Simulation summary

orthorhombic copper germanium selenide, under biaxial strain of +1% in the (010) plane | PBEsol | lowest optical phonon at the zone centre (negative if imaginary) 53.52 cm⁻¹
AgRb4CsO2Te (P4/mmm, no. 123) | GAM | shear modulus (Hill average) 5.34 GPa | Young's modulus (Hill average) 14.58 GPa | elastic constant C11 30.71 GPa | elastic constant C12 8.83 GPa | elastic constant C13 11.78 GPa | elastic constant C33 35.23 GPa
RhMoWTa (P4mm, no. 99) | optB88-vdW | volume 16.1 Å³ per atom
ZnGePSb (Cc, no. 9) | HSE06 | volume 24.0 Å³ per atom